First-principles data

When SiGeO4 (space group I-4) is calculated with r2SCAN meta-GGA, the onset of strong absorption (10 per μm) is 6.616 eV, the reflectance at 589 nm is 4.735 %, the refractive index at 589 nm is 1.556, the extinction coefficient at 589 nm is 0.000 and the refractive index at 193 nm is 1.910. When B8C4SeS3 (space group No. 5) is calculated with DD-r2SCANH, the onset of strong absorption (10 per μm) is 4.925 eV, the reflectance at 589 nm is 21.75 %, the refractive index at 589 nm is 2.748, the extinction coefficient at 589 nm is 0.000, the refractive index at 193 nm is 4.072 and the extinction coefficient at 193 nm is 0.752. We ran r2SCANh on VScO4 (space group No. 63) and found that its onset of strong absorption (10 per μm) is 4.936 eV, its reflectance at 589 nm is 12.90 %, its refractive index at 589 nm is 2.121, its extinction coefficient at 589 nm is 0.000, its refractive index at 193 nm is 2.363 and its extinction coefficient at 193 nm is 0.975. We ran r2SCAN meta-GGA on 3R-GaCuO2 and found that its onset of strong absorption (10 per μm) is 2.912 eV, its reflectance at 589 nm is 18.57 %, its refractive index at 589 nm is 2.515, its extinction coefficient at 589 nm is 0.001, its refractive index at 193 nm is 1.937 and its extinction coefficient at 193 nm is 0.739. When CuMgSrF8 (space group No. 8) is calculated with HSE06 hybrid DFT, the onset of strong absorption (10 per μm) is 2.214 eV, the reflectance at 589 nm is 23.04 %, the refractive index at 589 nm is 2.833, the extinction coefficient at 589 nm is 0.178, the refractive index at 193 nm is 0.892 and the extinction coefficient at 193 nm is 0.086. We ran r2SCAN meta-GGA on delafossite LaCuO2 (space group R-3m) and found that its onset of strong absorption (10 per μm) is 3.049 eV, its reflectance at 589 nm is 15.88 %, its refractive index at 589 nm is 2.325, its extinction coefficient at 589 nm is 0.000, its refractive index at 193 nm is 1.953 and its extinction coefficient at 193 nm is 0.741. We ran AK13 on Cd5BeS3Te3 (space group Cm) and found that its onset of strong absorption (10 per μm) is 3.237 eV, its reflectance at 589 nm is 19.16 %, its refractive index at 589 nm is 2.557, its extinction coefficient at 589 nm is 0.004, its refractive index at 193 nm is 2.263 and its extinction coefficient at 193 nm is 1.555. When Mg4NbSbAs6 (space group Cm) is calculated with HSE06 hybrid DFT, the onset of strong absorption (10 per μm) is 1.874 eV, the reflectance at 589 nm is 37.24 %, the refractive index at 589 nm is 3.916, the extinction coefficient at 589 nm is 0.890, the refractive index at 193 nm is 1.789 and the extinction coefficient at 193 nm is 2.025. We ran TASK on CdGeAsP (space group I212121) and found that its onset of strong absorption (10 per μm) is 2.181 eV, its reflectance at 589 nm is 35.33 %, its refractive index at 589 nm is 3.901, its extinction coefficient at 589 nm is 0.334, its refractive index at 193 nm is 1.746 and its extinction coefficient at 193 nm is 2.346. When NaTePO5 (space group No. 2) is calculated with DFT (PBEsol), the onset of strong absorption (10 per μm) is 4.159 eV, the reflectance at 589 nm is 11.51 %, the refractive index at 589 nm is 2.027, the extinction coefficient at 589 nm is 0.000, the refractive index at 193 nm is 1.808 and the extinction coefficient at 193 nm is 1.302. When Ba3AsPS8 (space group No. 156) is calculated with PBE0-1/3, the onset of strong absorption (10 per μm) is 5.309 eV, the reflectance at 589 nm is 13.19 %, the refractive index at 589 nm is 2.140, the extinction coefficient at 589 nm is 0.000, the refractive index at 193 nm is 2.903 and the extinction coefficient at 193 nm is 0.838. We ran DFT (PBEsol) on Hg3BeS4 (space group No. 215) and found that its onset of strong absorption (10 per μm) is 2.056 eV, its reflectance at 589 nm is 31.14 %, its refractive index at 589 nm is 3.441, its extinction coefficient at 589 nm is 0.517, its refractive index at 193 nm is 2.157 and its extinction coefficient at 193 nm is 1.524. We ran HSE06+D3(BJ) on Si2Sb2TeS5 (space group No. 1) and found that its onset of strong absorption (10 per μm) is 2.211 eV, its reflectance at 589 nm is 35.30 %, its refractive index at 589 nm is 3.891, its extinction coefficient at 589 nm is 0.364, its refractive index at 193 nm is 1.463 and its extinction coefficient at 193 nm is 1.721. We ran HSE06 hybrid DFT on SnHf2In4O12 (space group No. 1) and found that its onset of strong absorption (10 per μm) is 4.983 eV, its reflectance at 589 nm is 11.21 %, its refractive index at 589 nm is 2.007, its extinction coefficient at 589 nm is 0.000, its refractive index at 193 nm is 2.369 and its extinction coefficient at 193 nm is 0.542. We ran r2SCAN meta-GGA on stannite CdCu2GeS4 and found that its onset of strong absorption (10 per μm) is 1.916 eV, its reflectance at 589 nm is 28.68 %, its refractive index at 589 nm is 3.105, its extinction coefficient at 589 nm is 0.750, its refractive index at 193 nm is 2.128 and its extinction coefficient at 193 nm is 1.476. When AlBiTaNbO8 (space group P2) is calculated with DFT (PBEsol), the onset of strong absorption (10 per μm) is 3.106 eV, the reflectance at 589 nm is 21.03 %, the refractive index at 589 nm is 2.694, the extinction coefficient at 589 nm is 0.000, the refractive index at 193 nm is 2.090 and the extinction coefficient at 193 nm is 1.408. When K3CsH4S2Se2 (space group No. 1) is calculated with DFT (PBEsol), the onset of strong absorption (10 per μm) is 3.858 eV, the reflectance at 589 nm is 10.71 %, the refractive index at 589 nm is 1.973, the extinction coefficient at 589 nm is 0.000, the refractive index at 193 nm is 1.977 and the extinction coefficient at 193 nm is 0.662. We ran r2SCAN50+SOC on TiCdTl2O4 (space group No. 82) and found that its onset of strong absorption (10 per μm) is 5.603 eV, its reflectance at 589 nm is 11.19 %, its refractive index at 589 nm is 2.005, its extinction coefficient at 589 nm is 0.000, its refractive index at 193 nm is 2.615 and its extinction coefficient at 193 nm is 0.654. We ran r2SCAN meta-GGA on Mg substituting for Li (next to 6 Cl) in Li4Cl3Br (space group Pm-3m) (1 in 32) and found that its onset of strong absorption (10 per μm) is 7.322 eV, its reflectance at 589 nm is 9.905 %, its refractive index at 589 nm is 1.897, its extinction coefficient at 589 nm is 0.171, its refractive index at 193 nm is 2.186 and its extinction coefficient at 193 nm is 0.049. We ran DFT (PBEsol) on Ga2CuAsS2 (space group No. 119) and found that its onset of strong absorption (10 per μm) is 1.629 eV, its reflectance at 589 nm is 30.96 %, its refractive index at 589 nm is 3.394, its extinction coefficient at 589 nm is 0.598, its refractive index at 193 nm is 1.684 and its extinction coefficient at 193 nm is 2.555. We ran DFT-LDA on PtSnS4 (space group No. 12) and found that its onset of strong absorption (10 per μm) is 1.546 eV, its reflectance at 589 nm is 40.61 %, its refractive index at 589 nm is 4.018, its extinction coefficient at 589 nm is 1.372, its refractive index at 193 nm is 1.925 and its extinction coefficient at 193 nm is 1.982. We ran r2SCAN meta-GGA on HgAg2SiSe2Te2 (space group No. 39) and found that its onset of strong absorption (10 per μm) is 1.711 eV, its reflectance at 589 nm is 34.47 %, its extinction coefficient at 589 nm is 1.244, its refractive index at 193 nm is 1.745 and its extinction coefficient at 193 nm is 1.827. When GaLiSeS (space group No. 24) is calculated with mBJ, the onset of strong absorption (10 per μm) is 4.271 eV, the reflectance at 589 nm is 14.63 %, the refractive index at 589 nm is 2.239, the extinction coefficient at 589 nm is 0.000, the refractive index at 193 nm is 2.607 and the extinction coefficient at 193 nm is 1.387. We ran GW (G0W0 from HSE06) on Ti3PbO7 (space group No. 11) and found that its onset of strong absorption (10 per μm) is 5.017 eV, its reflectance at 589 nm is 15.37 %, its refractive index at 589 nm is 2.290, its extinction coefficient at 589 nm is 0.000, its refractive index at 193 nm is 2.746 and its extinction coefficient at 193 nm is 1.544.